| crystal | space group | case | theory | remark | result |
|---|---|---|---|---|---|
| Lu6AsS4 | Cmcm | - | HISS | - | density of states within about 0.4 eV of the Fermi level 0.392 states/eV per atom |
| SrCu3 | C2/m | neutral nitrogen at an interstitial site, 36-atom simulation cell | BEEF-vdW | - | density of states within about 0.4 eV of the Fermi level 0.425 states/eV per atom |
| CuO | P4_2/mmc | vanadium replacing copper, 1 in every 16 substituted | DFT-r2SCAN | doubtful: the cells may be in different spin or electronic states, so their differences needn't come from the stated change | density of states within about 0.4 eV of the Fermi level 0.219 states/eV per atom |
| Ni2AgIn | P-3m1 | magnesium replacing indium (6-fold site), 1 in every 9 substituted | HSEsol | - | density of states within about 0.4 eV of the Fermi level 0.445 states/eV per atom |
| Fe8Pt | I4/mmm | neutral platinum-on-iron antisite defect (next to 13 Fe and 1 Pt), 27-atom simulation cell | optPBE-vdW | - | density of states within about 0.4 eV of the Fermi level 0.851 states/eV per atom; spin polarisation near the Fermi level -18.69 %; net spin moment of the cell 61.58 μB; largest spin moment on one atom 2.610 μB |
| ZrVSe4 | P2_1 | - | DFT-HSE06 | - | density of states within about 0.4 eV of the Fermi level 0.147 states/eV per atom; spin polarisation near the Fermi level 62.97 %; largest spin moment on one atom 1.680 μB |
| Mg4Rh2AuCu | R-3m | - | DFT-PBEsol | - | density of states within about 0.4 eV of the Fermi level 0.378 states/eV per atom |
| YIn2SnSe4 | P2/m | neutral Sn-on-In antisite (site 1 of 2), 32-atom cell | DFT-r2SCAN | - | density of states within about 0.4 eV of the Fermi level 0.252 states/eV per atom |
| TiMoNi2Al4 | Pmm2 | neutral aluminum vacancy (next to 6 Al, 2 Mo, 2 Ni and 2 Ti), 32-atom simulation cell | DFT-PBEsol | - | density of states within about 0.4 eV of the Fermi level 0.689 states/eV per atom |
| Mg15Sb | P-6m2 | neutral magnesium vacancy (site 2 of 5), 48-atom simulation cell | mBEEF | - | density of states within about 0.4 eV of the Fermi level 0.371 states/eV per atom |
| CaAg2TeSe4 | Imma | neutral Ag vacancy (site 1 of 2), 32-atom cell | DFT (LDA) | - | density of states within about 0.4 eV of the Fermi level 0.433 states/eV per atom |
| Hf2PSe2 | R-3m | - | r²SCAN+D3(BJ) | - | density of states within about 0.4 eV of the Fermi level 0.278 states/eV per atom |
| AuCuSi | F-43m | - | GAM | doubtful | density of states within about 0.4 eV of the Fermi level 0.396 states/eV per atom |
| VPt3S3Se5 | Cm | - | r²SCAN+D3(BJ) | - | density of states within about 0.4 eV of the Fermi level 0.279 states/eV per atom; spin polarisation near the Fermi level 52.48 %; largest spin moment on one atom 1.405 μB |
| HfVPd3Te10 | P1 | neutral tellurium vacancy (site 9 of 10), 30-atom simulation cell | DFT-HSE06 | - | density of states within about 0.4 eV of the Fermi level 0.345 states/eV per atom; spin polarisation near the Fermi level 1.01 %; net spin moment of the cell 2.429 μB; largest spin moment on one atom 1.729 μB |
| Mg14AgIn | P4/mmm | - | r²SCAN+SOC | - | density of states within about 0.4 eV of the Fermi level 0.392 states/eV per atom |
| Nb7Mo | P4/mmm | neutral molybdenum-on-niobium antisite defect (site 2 of 4), 32-atom simulation cell | DFT-PBEsol | - | density of states within about 0.4 eV of the Fermi level 1.196 states/eV per atom |
| NaTi5Se8 | C2/m | - | MS0 | - | density of states within about 0.4 eV of the Fermi level 0.607 states/eV per atom |
| SrZnGa2Sn | Imm2 | neutral gallium vacancy (5-fold site), 25-atom simulation cell | OFR2 | - | density of states within about 0.4 eV of the Fermi level 0.307 states/eV per atom |
| PbO2 | Pnma | - | DFT-PBEsol | - | density of states within about 0.4 eV of the Fermi level 0.578 states/eV per atom |
| YPtZnAl2 | I4mm | neutral H interstitial, 25-atom cell | DFT-PBEsol | - | density of states within about 0.4 eV of the Fermi level 0.471 states/eV per atom |
| A15 Nb3Al | Pm-3n | - | DFT (LDA) | - | density of states within about 0.4 eV of the Fermi level 1.276 states/eV per atom |
| Nb2F5 | Im-3m | neutral native niobium interstitial, 42-atom simulation cell | DFT-r2SCAN | doubtful: the average over energy may be far from the value at the Fermi level itself, and can even change the other way | density of states within about 0.4 eV of the Fermi level 0.122 states/eV per atom |
| TiCoAl | P6_3/mmc | - | v2-sregTM | doubtful: the average over energy may be far from the value at the Fermi level itself, and can even change the other way | density of states within about 0.4 eV of the Fermi level 0.373 states/eV per atom |